Calculated properties

CH₂NCCH on Ni/Si-terminated NiSi(111); rev-vdW-DF2; d_min(C–Si), adsorbate C to surface Si 1.89 angstrom; d_min(C–Ni), adsorbate C to surface Ni 2.21 angstrom; d_min(N–Si), adsorbate N to surface Si 1.84 angstrom; C–H bond length in the adsorbate 1.10 angstrom; C–C bond distance in the adsorbate 1.41 angstrom; longest C-N bond length in the adsorbate 1.46 angstrom
CH₃C(CH₃)NCH adsorbed on the Si-terminated CoSi₂(111) surface; rev-vdW-DF2; d_min(C–Si), adsorbate C to surface Si 1.92 angstrom; d_min(C–Co), adsorbate C to surface Co 2.02 angstrom; d_min(N–Si), adsorbate N to surface Si 1.91 angstrom; longest C-N bond length in the adsorbate 1.44 angstrom; C–C bond distance in the adsorbate 1.49 angstrom